First-principles data

compound & case & method & remark & infrared intensity (per cell, field normal to the surface) [km/mol] \\
\hline
Si(100)-2×1 saturated with one OH and one H per dimer (OH groups aligned on one side of the row) & band of the N-C stretch of CH3 bonded to N (mixed with the C-C stretch of CH3 bonded to C; the lower in wavenumber of 2 such; 3 modes per cell) at the reacting site after the step O-H* + Hf(NEtMe)4 → O-Hf(NEtMe)3* + HNEtMe, simulation cell of 1.2 nm² & r2SCAN+rVV10 & not checked against measurements; this method's intensities are noisy on Si and Ge, and weak ones by twofold or more; the product may have lower forms & 11 \\